Compound; Symmetry; System; Functional; Remark; Result
AuLaPdSn₂; No. 129; -; HSEsol; -; electronic DOS in a window of about ±0.4 eV centered on the Fermi energy 0.344 states/eV per atom
Al₆CuLa₂Si₄; No. 166; -; HISS; -; electronic DOS in a window of about ±0.4 eV centered on the Fermi energy 0.226 states/eV per atom
FeTi₄Zn; No. 123; -; TM; -; electronic DOS in a window of about ±0.4 eV centered on the Fermi energy 0.810 states/eV per atom
ordered Hf₀.₆Ti₀.₄C; No. 12; Nb-on-Ti substitution (Nb_{Ti}), substituted fraction x = 1/6; optB88-vdW; -; electronic DOS in a window of about ±0.4 eV centered on the Fermi energy 0.166 states/eV per atom
CTe₂Y₄; No. 2; -; r²SCAN+SOC; -; electronic DOS in a window of about ±0.4 eV centered on the Fermi energy 0.602 states/eV per atom
ordered NbWS₂.₅Se₁.₅; No. 6; -; r²SCAN+D3(BJ)-ATM; -; electronic DOS in a window of about ±0.4 eV centered on the Fermi energy 0.473 states/eV per atom
Ti2Ru2NiAl; P3m1; neutral Ru vacancy (next to 3 Al, 3 Ni, 3 Ru and 5 Ti), 36-atom cell; DFT-PBEsol; -; electronic DOS in a window of about ±0.4 eV centered on the Fermi energy 0.683 states/eV per atom
Cu3Au-type Cu₃Pd; -; Li-on-Pd substitution (Li_{Pd}), substituted fraction x = 1/8; DFT (r2SCAN); -; electronic DOS in a window of about ±0.4 eV centered on the Fermi energy 0.312 states/eV per atom
TaW4N5; Cm; -; DFT-PBEsol; -; electronic DOS in a window of about ±0.4 eV centered on the Fermi energy 0.446 states/eV per atom
CrFeGaMn; No. 216; neutral H interstitial defect (Hᵢ), 32-atom simulation cell; SG4; -; electronic DOS in a window of about ±0.4 eV centered on the Fermi energy 0.947 states/eV per atom
Ag₄LaZn₈; No. 12; neutral Ag vacancy (V_{Ag}) (site 1 of 2), 26-atom simulation cell; DFT (r2SCAN); -; electronic DOS in a window of about ±0.4 eV centered on the Fermi energy 0.451 states/eV per atom
Cu₂Rh; No. 164; Ag-on-Rh substitution (Ag_{Rh}), substituted fraction x = 1/9; hybrid DFT (HSE06); -; electronic DOS in a window of about ±0.4 eV centered on the Fermi energy 0.395 states/eV per atom
LaMnGe; P4/nmm; -; HSEsol; doubtful: the result may owe much to the strain of another method's geometry; "electronic DOS in a window of about ±0.4 eV centered on the Fermi energy 0.465 states/eV per atom; electron spin polarization in an energy window around E_F -42.10 %"
NbS₈Sn₃; No. 156; I-on-S substitution (I_{S}) (site 3 of 8), substituted fraction x = 1/24; rev-vdW-DF2; -; electronic DOS in a window of about ±0.4 eV centered on the Fermi energy 0.302 states/eV per atom
Cu₄La₃P₄; No. 71; neutral La vacancy (V_{La}) (14-fold site), 33-atom simulation cell; DFT-PBEsol; -; electronic DOS in a window of about ±0.4 eV centered on the Fermi energy 0.339 states/eV per atom
Bi₃La₄Te; No. 139; Ge-on-Bi substitution (Ge_{Bi}) (site 1 of 2), substituted fraction x = 1/12; DFT (r2SCAN); -; electronic DOS in a window of about ±0.4 eV centered on the Fermi energy 0.294 states/eV per atom